DFT results

r²SCAN predicts that the point defect V(P)^{0} (site 6 of 6) in monoclinic Ga4In3P6As in Cm, no. 8 (28-atom supercell) has an avg. 1NN radial relaxation around the defect (+ outward, − inward) of -0.215 angstrom and a largest displacement of a host atom of 0.473 angstrom.
LDA predicts that orthorhombic Fe-Ru-Al compound FeRuAl6 in Pmn21, no. 31 (remark: doubtful: it includes the strain energy of another functional's geometry) has a formation energy per atom of -0.43 eV atom⁻¹.
rev-vdW-DF2 predicts that a sheet of HfNb2Se6 in C2/m (1 layer) (remark: doubtful: it includes the strain energy of another functional's geometry) has a formation energy per atom of -0.92 eV atom⁻¹.
HSE12s predicts that the (11-20) surface of Co2Pd2Ni in R3m (6.5 Å film) (remark: doubtful: the run may have ended in a false, metastable or unconverged electronic or spin state) has a net magnetic moment μ of 1.13 μB per atom.
r²SCAN+D3(BJ) predicts that the orthorhombic Al2B3As3Sb2 (010) surface in Imm2, no. 44 (d_slab = 7.5 Å) (remark: doubtful: the cells may differ in a second way, such as a distortion that only some of them made, so their differences needn't come from the stated change) has a density of electronic states g(E) within roughly 0.2 eV on either side of the Fermi level of 0.177 states/eV per atom.
r²SCAN predicts that monoclinic FeSeO3F in P21/c, no. 14 (remark: not the ground state) has a largest atomic spin magnetic moment of 4.060 Bohr magnetons.
r²SCAN+D3(BJ) predicts that monoclinic zirconium sulfide (ZrS3) in P21/m, no. 11 has a mean shortest distance from S to any other atom of 2.241 angstrom.
MACE-MPA-0 (machine-learned potential) gives tetragonal Mn-Zn-Ga compound Mn5ZnGa2 in I4/mmm, no. 139 a B0 of 116 GPa.